Formula	Space group	Functional	Remark	Heat of formation [eV/atom]
TiSnGe2O8	Immm, orthorhombic	GGA-PBEsol	-	-2.1
LaTi2Ga4	I4/mmm, tetragonal	r2SCAN+SOC	doubtful: it includes the strain energy of another functional's geometry	-0.5